Task: estimate the PBEsol on HSE06 geometries result for interstitial C in wurtzite AlN (P63mc) (charge +3, spin 1/2, about C3v symmetry) (remark: this charge is never the stable one; a lower, rearranged state exists).
Answer: net spin on all the Al atoms 0.14 electrons, net spin on all the C atoms 0.45 electrons and net spin on all the N atoms 0.41 electrons

Q: What does r2SCAN on HSE06 geometries give for a Sn-for-Al substitution in sapphire (aluminum oxide) (charge 0, spin 1/2, about C3 symmetry) (remark: this charge is never the stable one)?
A: The net spin on all the Al atoms is 0.01 electrons, the net spin on all the O atoms is 0.59 electrons and the net spin on all the Sn atoms is 0.40 electrons.